Calculations on the band of the symmetric N-C stretch of CH3 bonded to N (mixed with the rock of CH3 bonded to N; Si-N stretch of N bonded to two C and Si; the higher in wavenumber of 2 such; one mode per cell) at the reacting site after the step Hf-O-H* + SiH(NMe2)3 → Hf-O-SiH(NMe2)2* + HNMe2 (earlier: HfCl4 binds at O-H and loses Cl as HCl, then H2O replaces the grafted group's Cl with OH, releasing HCl (three times)) on α-cristobalite SiO2(101) with 4.9 single silanols per nm² (1.6 nm² cell) with PBEsol (remark: not checked against measurements; the product may have lower forms; rough, from few k-points) yield an IR intensity per cell summed over both in-plane directions of 260 km/mol.